Computed values

Ru5Si (P-62m) by r²SCAN -> rigidity modulus 102 GPa, modulus of elasticity in tension 276 GPa
C3Mg2Ta2 (No. 166) by DFT-LDA -> rigidity modulus 70 GPa, modulus of elasticity in tension 181 GPa
Fe5Ge6Mg7Mn5O32 (No. 2) by r2SCAN+U -> rigidity modulus 79 GPa, modulus of elasticity in tension 206 GPa
CoN2Si (No. 33) by r2SCAN+rVV10 -> rigidity modulus 108 GPa, modulus of elasticity in tension 279 GPa